With DD-PBE0 on HSE06 geometries, we obtain for Mg on Hf's site next to a vacancy of O in monoclinic HfO2 [P21/c] (charge +1, spin 1/2, on the O site with 3 Hf at a mean 2.08 Å, about C1 symmetry, nucleus: Hf with 7 O at 2.02 to 2.24 Å, 2.18 Å from the atom with the most spin) (remark: this charge is never the stable one; the isotropic part lacks core polarization) an isotropic hyperfine coupling constant of ¹⁷⁷Hf of -15.9 MHz and a dipolar ¹⁷⁷Hf hyperfine coupling constant T (A∥ = a_iso + 2T) of -0.60 MHz. With r²SCAN, we obtain for an O atom (of a hydroxyl; neighbours Ga at 1.92 Å (which has 4 O), Zn at 2.16 Å (5 O); H at 0.975 Å; 0.97 Å from the defect) at interstitial H (charge +1; as a hydroxyl; nearest metals Ga at 2.3 Å, Zn at 2.4 Å, Zn at 2.6 Å, In at 2.8 Å and In at 2.8 Å) in amorphous InGaZnO₄ (a-InGaZnO₄) (remark: not checked against measurements; a learned potential made the glass; includes a lasting rearrangement of the glass; without the cell's charged background, about 0.2 eV higher per unit of positive charge; with the core hole its sign may differ) a ΔE_B(O 1s, initial state) with respect to the pristine-film O average of 0.54 eV and an initial-state contribution to the O 1s binding energy shift, referenced to the same atom with no defect present of 0.87 eV. With ωB97M-V/C-PCM//B3LYP-D4 with no outer waters, we obtain for the aqueous complexation reaction [NiCl(H₂O)₅]⁺ + Cl⁻ = [NiCl₂(H₂O)₄]⁰ + H₂O (remark: the same calculation in ωB97M-V/SMD missed its lab check) a base-10 logarithm of the binding constant K at 25 °C of 4.0. With HSE06 (partly with r²SCAN force constants) + T-matrix and Boltzmann transport, we obtain for the Sn_C defect in 4H-SiC (4H, hexagonal C site, charge state +1, 1 unpaired electron, defect concentration 1×10²⁰ cm⁻³, free-carrier scattering neglected) (remark: the same calculation in r2SCAN missed its lab check on dopants that give free carriers; leaves out scattering by the defect's spin or reorientation; rough, as its electronic state depends on the k-points) an average mass-only phonon-defect scattering rate at 2 THz of 1.3 ns⁻¹, an average mass-only phonon-defect scattering rate at 3 THz of 11 ns⁻¹, an average mass-only phonon-defect scattering rate at 4 THz of 77 ns⁻¹, an average mass-only phonon-defect scattering rate at 6 THz of 310 ns⁻¹, an average mass-only phonon-defect scattering rate at 8 THz of 79 ns⁻¹ and an average mass-only phonon-defect scattering rate at 12 THz of 75 ns⁻¹. With transition-state theory on optB88-vdW//r²SCAN+rVV10, we obtain for the reaction [C5H4N]* + RuCp2 → C5H5* + [C5H4N]Ru(C5H5)* (RuCp2 = bis(cyclopentadienyl)ruthenium) at a full inhibitor layer of pyridine (bound by pyridine → C5H4N* + ½ H2; 4.7 per nm²) on bare copper(111) (1.48 nm² surface unit cell, gas-phase pressure of 10 Pa) (remark: not checked against measurements; from a constrained structure, not a true saddle; the final products' energy is unknown; with estimated vibrations) a log10(net TOF / s⁻¹) at 150 °C, without competing reactions of -66.1, a log10(net TOF / s⁻¹) at 250 °C, without competing reactions of -53.4 and a log10(net TOF / s⁻¹) at 350 °C, without competing reactions of -44.8. Calculations on the intermediate in the aqueous cleavage of the Ge-N bond of Ge(OH)3-NH2 (a cluster model of the oxidised surface of a nitride of Ge) by H3PO4 (3 further explicit waters, etchant at 1 mol/L, associative path; at this point: adduct) with ωB97M-V/SMD//B3LYP-D4 yield a WBI(Ge–N_leaving) of 0.47, an intrinsic atomic orbital (IAO) charge on the Ge center of 1.72 e and a partial charge on the leaving nitrogen from intrinsic atomic orbital analysis of -0.75 e. Calculations on the reaction Ir(CH2CHCH2)3(g) + 51/2 H2O2(g) → Ir(s) + 9 CO2(g) + 33 H2O(g) with CCSD(T) with measured sublimation enthalpies yield a Δ_rH(298 K) of -86.20 eV. Calculations on F_O in amorphous In-Ga-Zn-O (In:Ga:Zn = 1:2:1) (O site originally coordinated by two Ga at 1.85 and 1.86 Å and one In at 2.22 Å) with HISS (remark: a learned potential made the glass; not checked against measurements; one site in one model) yield a (+/−) defect level below the bottom of the conduction band of -0.27 eV. Calculations on S at the coincidence interface of Mo(110) with Al-terminated α-Al2O3(0001) (one solute atom per 0.77 nm², matched at 11:4 surface cells, rotated by 7.1°, Al2O3 strained by 2.4% and -3.9%) with GGA-PBEsol (remark: the same calculation in r2SCAN missed its lab check; an idealized interface, with no sites tried inside the Al2O3; the cell's two interfaces act on each other across the thin layer) yield a change in ideal work of separation per segregant atom, Rice-Wang thermodynamic model, segregant on the Mo fracture surface (negative if embrittling) of -1.88 eV. Calculations on the etch step (*O)2SiF2 + FNO(g) → (*O)SiF3 + *ONO (FNO breaking the Si-O back bond) on F/SiO₂(0001) (α-quartz, F coverage 9.7 nm⁻²) (cell area 1.44 nm²) with r²SCAN+rVV10 yield a ZPE correction to the activation energy from the adsorbed state of 0.02 eV, a zero-point correction to the barrier measured from the separated reactants of 0.05 eV, a ZPE correction to the reactant adsorption energy of 0.02 eV and a ZPE correction to ΔE_rxn (product relative to separated reactants) of 0.05 eV. Calculations on an adlayer of NO on Si-terminated TiSi(210) (axes b < c < a) (0.97 nm² cell) with rev-vdW-DF2 yield a surface work function at 7.2 adsorbates/nm² of 6.17 eV and an average QTAIM (Bader) charge per adsorbate at 7.2 nm⁻² of -1.67 e. With r²SCAN+rVV10 + harmonic transition-state theory on rescaled rev-vdW-DF2 geometries and vibrations, we obtain for outward diffusion of H at the Al-terminated Al3Ti(110) surface (1.4 H atoms/nm², from its most stable site up to 2.15 Å deep to that on the surface, no tunneling) (remark: not checked against measurements) a common logarithm of the first-order rate constant (s⁻¹) at 200 °C of 10.1, a common logarithm of the first-order rate constant (s⁻¹) at 300 °C of 10.6 and a common logarithm of the first-order rate constant (s⁻¹) at 400 °C of 10.9. Calculations on an In atom (neighbours O at 2.07, 2.18, 2.18, 2.20 and 2.57 Å; H at 1.92 Å; nearest metal In at 3.20 Å; 1.92 Å from the defect) at an O vacancy holding two H (charge +1; as two H on metals; the missing O was bonded to 2 In and 2 Zn; nearest metals Zn at 2.1 Å, In at 2.3 Å, In at 2.5 Å, In at 3.0 Å and Zn at 3.3 Å) in In-Zn-O in the amorphous phase (In:Zn at. ratio 2:1) with HSE06 on r²SCAN geometries (remark: a learned potential made the glass; the structure isn't a minimum in HSE06; this method's Ga and In couplings were 30 to 70% too small in two measured radicals; the isotropic part lacks core polarization; this form is never the stable one in HSE06) yield a ¹¹⁵In isotropic hyperfine coupling constant of -145 MHz, a weakest principal hyperfine coupling to the indium-115 nucleus of -124 MHz, a ¹¹⁵In A-tensor principal value (middle by absolute value) of -154 MHz and a principal value of A(¹¹⁵In) with the largest magnitude of -158 MHz. Calculations on an O atom (neighbours Ga at 1.90 Å (which has 4 O), Ga at 1.93 Å (4 O), Ga at 1.98 Å (4 O); 3.88 Å from the defect) at an O vacancy (charge +2; the missing O was bonded to 3 Ga; nearest metals Ga at 2.0 Å, Ga at 2.1 Å, Ga at 2.5 Å, In at 3.0 Å and Ga at 3.3 Å) in In-Ga-O in the amorphous phase (In:Ga at. ratio 1:5) with r²SCAN ΔSCF (remark: not checked against measurements; a learned potential made the glass; without the cell's charged background, about 0.2 eV higher per unit of positive charge) yield an O 1s core-level binding energy shift relative to the O average in the defect-free film of 0.68 eV. Calculations on the gas-phase dissociation ZnEt(OtBu)⁺ → Zn(OtBu) + C2H5⁺ with ωB97M-V//ωB97X-D3(BJ) (remark: not checked against measurements) yield a ΔE_diss(0 K) of 2.35 eV. With r²SCAN-D4//ωB97X-D3(BJ), we obtain for the Zn(NiPr₂) + Cl⁺ + 2e⁻ channel in the electron ionization of gas-phase ZnCl(NiPr₂) (remark: not checked against measurements) a thermochemical threshold E_th(0 K) of 17.67 eV. Calculations on gaseous Ru(NH2)3⁻ (singlet, anion of: triamidoruthenium) with ωB97X-D3(BJ) yield a ZPE correction of 2.049 eV. With HSE06 on r²SCAN+rVV10 geometries, we obtain for non-polar orthorhombic (Pbcn) HfO2 with Zr on 50% of the cation sites, with the dopants filling adjacent cation planes in turn, normal to the polar phase's b axis (fully relaxed Hf₁₆Zr₁₆O₆₄ supercell) a calculated E_g (counting any defect levels) of 6.33 eV. Calculations on the product complex of the gas-phase reaction Al(CH3CH(CH3)O)(CH3)2 + SiH(OSiH3)3 → AlH(CH3CH(CH3)O)(CH3) + Si(CH3)(OSiH3)3 (singlet; second reactant: a molecular model of a hydride; surface modeled: silica) with PW6B95-D3(BJ)//ωB97X-D3(BJ) (remark: not checked against measurements) yield a 298 K enthalpy referenced to the isolated reactants of -113.7 kJ/mol. With r²SCAN-D4/SMD//B3LYP-D4, we obtain for the oxidation of a model Si(100) site by H₂O₂ in water (Si-Si bond of SiH(OH)-Si, edge of a Si10 cage with H caps) (multistep oxidation in 1 M etchant with 3 extra explicit solvent waters) (remark: this method missed its lab check; in ωB97M-V/SMD it lies below a neighboring minimum, so is no barrier from that side) a ΔG‡(TS1) vs. separated reactants (Si–O formation + H transfer, 25 °C) of 56.7 kJ/mol. With r²SCAN+rVV10, we obtain for a wurtzite Al₀.₆₇Sc₀.₃₃N(0001) film sandwiched between Ta-terminated TaC(111) electrodes under short-circuit conditions (t = 8 cation layers, ordered zigzag chains of minority cations, TaC (B1) strained to film, monodomain, abrupt interfaces, layers numbered along +P) (remark: not checked against measurements) a mean QTAIM charge of the cations in cation plane 1 of 2.19 e, a mean QTAIM charge of the cations in cation plane 2 of 2.22 e, a mean QTAIM charge of the cations in cation plane 3 of 2.23 e, a mean QTAIM charge of the cations in cation plane 4 of 2.23 e, a mean QTAIM charge of the cations in cation plane 5 of 2.23 e and a mean QTAIM charge of the cations in cation plane 6 of 2.23 e. With optB88-vdW//rev-vdW-DF2, we obtain for the reaction SiF3CH3* → CH3* + SiF3* on W(110) (remark: the same calculation in rev-vdW-DF2 missed its lab check; DFT didn't follow the whole path) a transition-state energy relative to the adsorbed reactant of 0.65 eV and a transition-state level on the energy profile, with the gas-phase reactant as zero of 0.26 eV. Calculations on an ordered monolayer of the phosphonic acid C4H11O3P (R-PO(OH)2 → RPO3* + H2, R = butyl) on pristine (100) face of TiN (3.74 × 10¹⁴ molecules/cm², 1 per cell) with optB88-vdW on rev-vdW-DF2 geometries (remark: this kind of calculation missed its lab check; such changes were mostly too negative; noisy by about 0.05 eV) yield a work function change upon coating of 0.65 eV. With rev-vdW-DF2, we obtain for the reaction SiI3N(C(CH3)(NCH(CH3)2))(CH(CH3)2)* → SiI2N(C(CH3)(NCH(CH3)2))(CH(CH3)2)* + I* on Ni-terminated δ-Ni2Si(100) (axes b < a < c) (remark: further bonds break past the saddle) a transition-state Si–I bond length for the bond being broken of 2.77 Å, a modulus of the imaginary harmonic frequency of the transition structure on a rigid slab of 45 cm^-1, a total net Bader charge of the adsorbed species in the TS geometry of -0.15 e and a ΔE_ZPE‡ for the forward reaction of -0.02 eV. Calculations on interstitial Cr inside the layer in free-standing monolayer 2H-WSe2 with HSE (remark: the same atoms are lower as another defect; such sites, shapes and spins missed their lab check) yield a N_↑ − N_↓ (q = 0) of 2 μ_B, a shortest Cr–W bond length, charge state 0 of 2.31 Å, a Bader (QTAIM) charge of the Cr atom, q = 0 of 0.73 e, a N_↑ − N_↓ (q = -1) of 3 μ_B, a shortest Cr–W bond length, charge state -1 of 2.35 Å and a Bader (QTAIM) charge of the Cr atom, q = -1 of 0.72 e. With r²SCAN, we obtain for Sn-substituted Pca2₁ Hf₀.₅Zr₀.₅O₂, 18.8% of cation sites (fully relaxed (zero stress), one Hf₁₃Zr₁₃Sn₆O₆₄ SQS realization, single ferroelectric domain, Voigt axes 1 ∥ long lattice vector and 3 ∥ P counted from fluorite) (remark: not checked against measurements; uncertain, as one strain is very soft) a piezoelectric coefficient d33 of -5.9 pm/V, a piezoelectric coefficient d31 of -22.1 pm/V, a piezoelectric coefficient d32 of -0.1 pm/V, a piezoelectric coefficient d15 of -12.7 pm/V and a piezoelectric coefficient d24 of 4.2 pm/V. With LC-ωPBE-D3(BJ)/SMD//B3LYP-D4, we obtain for cleavage of the Si–O bond by the oxygen atom of NH₂OH in a Si(OH)₂F-OSiH₃ cluster representing SiO₂ in water (extra explicit waters: 3, etchant: 1 M, mechanism: associative) (remark: this method missed its lab check) a maximum Gibbs energy rise from the reactants or any minimum to a later transition state at 25 °C of 80.6 kJ/mol and a log₁₀(k_TST/s⁻¹) per bond (25 °C, [etchant] = 1 M) of -1.3. Calculations on the gas-phase reaction Al(MeCp)I2 → AlI2 + MeCp with ωB97M(2)//PBE0-D3(BJ) (remark: not checked against measurements) yield a Δ_rH(298 K) of 326.3 kJ/mol. With ωB97X-D3(BJ), we obtain for the gas-phase reaction Hf(N(CH3)2)4 + cyclo[NHSiH2NHSiH2] → Hf(NHSiH2NHSiH2N(CH3)2)(N(CH3)2)3 (second reactant: a molecular model of a silazane ring of two Si; surface modeled: silicon nitride) (remark: the new group bends back onto the metal, which a surface may not allow; the bond is only partly broken in the product) a Hf···N separation in the product after cleavage of this bond of 2.54 Å, a Hf–N Mayer bond order in the product (broken bond) of 0.23, a length of the newly formed Hf–N bond in the product of 2.12 Å, a Mayer bond order of the new Hf-N bond in the product of 0.95, a length of the newly formed Si–N bond in the product of 1.78 Å and a Mayer bond order of the new Si-N bond in the product of 0.90. Calculations on gaseous MoMe5 (name: pentamethylmolybdenum) with ωB97X-D3(BJ) yield a length of the shortest bond between central Mo and ligand C of 2.072 Å, a longest Mo–C distance from the central atom to a ligand of 2.114 Å, a minimum C-Mo-C angle of 80 ° and a largest ∠C–Mo–C of 132 °. Calculations on the reaction O-H* + Hf(NEtMe)4 → O-Hf(NEtMe)3* + HNEtMe (Hf(NEtMe)4 = tetrakis(ethylmethylamido)hafnium) on amorphous Al2O3 with 7.2 OH per nm² (2.22 nm² cell) with ωB97M-V//r²SCAN+rVV10 (remark: not checked against measurements; one patch of a glass that a learned potential made; the slab has a lower form) yield a reaction energy from the separated reactants to the adsorbed products of -2.04 eV, a reaction energy from the separated reactants to the separated products of -1.92 eV and an energy cost of desorbing the volatile by-product of 0.12 eV. Calculations on V_O in amorphous In-Ga-O (In:Ga = 1:1 at. ratio) (realization no. 4 of the 180-atom cell, electron chemical potential at the CBM, atomic reference ½O₂) with HSE (remark: a learned potential made the glass; not checked against measurements; corrected for the glass's own relaxation) yield a formation energy of the most stable site plus percolation barrier for migration, charge +2 of 3.63 eV.